At the r2SCAN level, CNRe3 (space group #166) shows a K0 of 414 GPa.
At the r2SCAN+rVV10 level, MgTeS3 (space group P63) shows a frequency of the softest optical mode at the Brillouin-zone center of 88 cm⁻¹, a maximum phonon frequency ω_max at Γ (with NAC) of 386 cm⁻¹ and a mean polar phonon frequency of 233 cm⁻¹.
At the r2SCAN level, N4OTi5 (space group #194) shows a formation energy per atom of -2.08 eV/atom.
According to r2SCAN, Al3Au2Pr (space group #191) has a K0 of 110 GPa.